{"compound": "Na4AuBi", "space_group": "I41/amd", "system": "(001) slab", "method": "r2SCAN", "surface energy per unit area [J m-2]": 0.29}
{"compound": "SrLa7Ni4Se8S8", "space_group": "Cm", "method": "PBEsol", "ρ [g/cm3]": 6.06, "formation energy with respect to competing phases [meV atom⁻¹]": 45, "Fermi-level density of states [per eV per atom]": 0.46}
{"compound": "NaTaO2", "space_group": "P21/m", "method": "Boltzmann equation in r2SCAN", "r2SCAN BTE coherent share of κ_lat at 300 K [%]": 1.00, "highest-to-lowest directional ratio of lattice thermal conductivity κl at 300 K obtained by solving the BTE with r2SCAN force constants": 4.97, "smallest principal value of the lattice thermal conductivity tensor at 300 K from the Boltzmann transport equation with r²SCAN [W/m-K]": 5.63, "mean relative spectral width of the phonon modes at 300 K from Boltzmann transport theory at the r²SCAN level [%]": 1.30, "average κL (r2SCAN, 300 K) [W/m-K]": 17.3}
{"compound": "ScAl5C4O", "space_group": "R3m", "method": "r2SCAN+rVV10", "compression modulus [GPa]": 174}
{"compound": "Sn6ON7", "space_group": "R3m", "method": "r2SCAN", "photon-energy span of the optically clear window above the lowest-lying plasmon mode [eV]": 0.63, "energy width of the hyperbolic regime [eV]": 0.00, "C*ab": 10, "L*": 45, "redness (a*)": 3, "b* (yellowness/blueness)": -9}
{"compound": "SrPb4Se5", "space_group": "I4/mmm", "method": "HSE06", "computed min. direct gap [eV]": 1.20}
{"compound": "BaLa2GeTe2", "space_group": "P-3m1", "method": "HSE06", "net magnetic moment μ [μB per atom]": 0.00}
{"compound": "TbAu3In2", "space_group": "P63/mmc", "system": "wavelength: 633, thickness: 10", "method": "PBEsol, for the best-conducting or the mean polarisation", "remark": "above a zero of ε1 at 0.74 eV that is too damped to count", "lowest plasmon resonance energy (max-conductivity or avg. polarization) [eV]": 11.87}
{"compound": "Ti6PbTe", "space_group": "Pm-3", "system": "(321) slab", "method": "r2SCAN+rVV10", "surface energy per unit area [J m-2]": 1.75}
{"compound": "Pb3MoO6", "space_group": "Pnma", "method": "HSE06", "average volume per atom [Å³/atom]": 19.2}
{"compound": "Pd2CuZn2Ga", "space_group": "Pmc21", "method": "r2SCAN", "net magnetic moment μ [μB per atom]": 0.00}
{"compound": "BeCN2", "space_group": "Cmc21", "system": "temperature: 300", "method": "r2SCAN", "highest principal lattice thermal conductivity (LTC) at 300 K from an r2SCAN phonon BTE calculation [W/m-K]": 138.96, "κL (avg., isotopically pure, 300 K, r2SCAN-BTE) [W/m-K]": 89.18, "four-phonon scattering fraction for heat-carrying modes at 300 K from the Boltzmann transport equation with r2SCAN [%]": 5.0, "MFP below which phonons contribute 50% of κ_lat at 300 K (r²SCAN, BTE) [nm]": 79.1, "lattice thermal conductivity along the a axis at 300 K from the Boltzmann transport equation with r2SCAN [W/m-K]": 55.29, "lattice contribution to the thermal conductivity along b at 300 K (Boltzmann transport, r2SCAN meta-GGA) [W/m-K]": 72.63}
{"compound": "MoSi12As6", "space_group": "R-3", "method": "r2SCAN", "ΔEf [eV atom⁻¹]": 0.13}
{"compound": "Ag2Cr2O7", "space_group": "P-1", "method": "r2SCAN", "ΔEf [eV atom⁻¹]": -1.38, "observed": "formation enthalpy = -1218 kJ/mol (298 K)"}
{"compound": "Nb2ReB2", "space_group": "P4/mbm", "system": "(110) slab", "method": "PBEsol", "surface energy per unit area [J m-2]": 3.58}
{"compound": "InGa2AlBi2Sb2", "space_group": "R3m", "method": "r2SCAN, with independent particles", "365 nm k value of the film": 2.46, "365 nm refractive index (RI) of the film": 4.03}
{"compound": "MgScGaTiO6", "space_group": "R3", "method": "r2SCAN", "ΔEf [eV atom⁻¹]": -3.07}
{"compound": "YNi4As2", "space_group": "P42/mnm", "method": "r2SCAN", "phonon-limited resistivity at 300 K along the most conductive direction (r2SCAN) [uOhm cm]": 25.86, "resistivity anisotropy ρ_max/ρ_min (r2SCAN)": 2.26, "phonon-limited electrical resistivity at 77 K from the Ziman formula [uOhm cm]": 6.05, "temperature coefficient of resistivity (TCR) due to electron-phonon scattering at 300 K, calculated with r2SCAN [% per K]": 0.365, "Drude mean free time of electrons at 300 K from the r2SCAN functional [fs]": 15.0, "Drude plasma frequency calculated with r2SCAN [eV]": 2.82}
{"compound": "Li4B3C5", "space_group": "Pmm2", "method": "r2SCAN", "phonon-limited resistivity at 300 K along the most conductive direction (r2SCAN) [uOhm cm]": 5.14, "resistivity anisotropy ρ_max/ρ_min (r2SCAN)": 14.15, "r2SCAN electron-phonon resistivity at 77 K in the Ziman approximation [uOhm cm]": 0.20, "temperature coefficient of resistivity (TCR) due to electron-phonon scattering at 300 K, calculated with r2SCAN [% per K]": 0.697, "Drude mean free time of electrons at 300 K from the r2SCAN functional [fs]": 39.8, "Drude plasma frequency calculated with r2SCAN [eV]": 3.54}
{"compound": "BaSr3Sc2Ga2O10", "space_group": "P21", "method": "HSE06", "aa component of the lattice thermal conductivity tensor at 300 K (phonon Boltzmann equation, DFT-HSE06) [W/m-K]": 2.52, "κph,b (300 K, HSE06 BTE) [W/m-K]": 2.59, "phonon thermal conductivity along c at 300 K from Boltzmann transport calculations with the HSE06 hybrid functional [W/m-K]": 2.08, "thermal-conductivity-weighted median phonon mean free path at 300 K from HSE06 BTE calculations [nm]": 31.4, "mean phonon thermal conductivity κph at 300 K for isotopically pure material (Boltzmann transport, HSE06) [W/m-K]": 2.40, "4ph share of the total scattering rate of heat-carrying phonons at 300 K (HSE06 phonon BTE) [%]": 9.2}
{"compound": "Sr4CrV3O12", "space_group": "Cmmm", "method": "r2SCAN+U, with HSE06's ε∞", "highest Γ-point phonon frequency including LO–TO splitting [1/cm]": 793, "largest principal refractive index": 2.51}
{"compound": "quartz-type AlAsO4", "method": "Boltzmann equation in r2SCAN", "r2SCAN BTE coherent share of κ_lat at 300 K [%]": 9.00, "highest-to-lowest directional ratio of lattice thermal conductivity κl at 300 K obtained by solving the BTE with r2SCAN force constants": 2.17, "smallest principal value of the lattice thermal conductivity tensor at 300 K from the Boltzmann transport equation with r²SCAN [W/m-K]": 3.38, "mean relative spectral width of the phonon modes at 300 K from Boltzmann transport theory at the r²SCAN level [%]": 1.90, "orientation-averaged phonon thermal conductivity at 300 K from r²SCAN Boltzmann transport calculations [W/m-K]": 4.70, "average lattice thermal conductivity at 300 K for a grain size of 20 nm (r2SCAN) [W/m-K]": 2.3}
{"compound": "1T-Nb2CS2", "method": "r2SCAN, from the optical spectrum", "intraband plasma energy ħω_p [eV]": 3.89}
{"compound": "Hf2OsRh", "space_group": "P4/mmm", "method": "r2SCAN", "ρ [g/cm3]": 15.83, "cohesive energy [eV atom⁻¹]": 7.43, "Fermi-level density of states [per eV per atom]": 0.601}